1. F-covered amorphous HfO₂ (6.7 F atoms/nm²), top Hf atom (originally bonded to 5 F and 1 O) carrying 2 NH3, cell area 1.19 nm²: r2SCAN+rVV10 (remark: a state may be metastable; one patch of a glass that a learned potential made; the surface is metastable, as it has a lower form) Bader charge of the Hf atom 2.75 e, total Bader charge of the ligands 0.21 e, outward displacement of the Hf atom -0.19 Å, length of the Hf atom's shortest bond to the surface 2.02 Å, number of the Hf atom's remaining bonds to the surface 4